Computed values

When Y2CuAgSe4 (Pm) is calculated with DFT (r2SCAN), the mixing energy relative to YCuSe2 and YAgSe2 in the P3m1 structure is 9.331 meV atom⁻¹.